First-principles data

r2SCAN linear response run on MnLiAs in P4/nmm, tetragonal finished: Curie-Weiss temperature by linear response = -3228 K